DFT results

compound, case, theory, remark, quadrupole coupling C_Q of ¹⁷O [MHz]
a-InGaZnO4, "O atom (bonded to 2 Ga and 1 Zn; 3.45 Å from the defect) at an O vacancy (charge +2; the missing O was bonded to 1 In and 2 Ga; nearest metals Ga at 1.9 Å, Ga at 2.2 Å, In at 2.3 Å, Zn at 2.8 Å and Zn at 2.9 Å)", LAK on r2SCAN geometries, such values missed their lab check; a learned potential made the glass, 4.13